1. YGaAl2N4 (space group P-42m), on the lattice of InGaAl2N4: DFT-LDA m_e* 0.26 m_e
2. Cu2CaGeSe4 (space group No. 121): DFT (PBEsol) m_e* 0.12 m_e
3. SrPtO3 (space group P63mc): LMBJ (remark: doubtful) m_e* 5.28 m_e
4. ordered CaTe0.2Se0.8 (space group No. 71): DFT (PBEsol) (remark: doubtful) m_e* 0.37 m_e
5. Rb3Ag3Sb2 (space group No. 166): hybrid DFT (HSE06) m_e* 0.34 m_e
6. Rb2BaThTe4 (space group No. 10): TASK m_e* 1.37 m_e
7. SrCdC2N4 (space group No. 63): DFT (r2SCAN) m_e* 0.79 m_e
8. Y2VPO8 (space group I-4m2): DFT (PBEsol) m_e* 1.76 m_e
9. B7N5P2 (space group I-4m2): DFT (r2SCAN) m_e* 0.89 m_e
10. NaPCO (space group No. 148): DFT (PBEsol) (remark: doubtful) m_e* 1.70 m_e
11. Ba2SnPb3O6 (space group P1): DFT (r2SCAN) m_e* 0.70 m_e
12. Li2CdSiS3Te (space group Cm): DFT (PBEsol) m_e* 0.24 m_e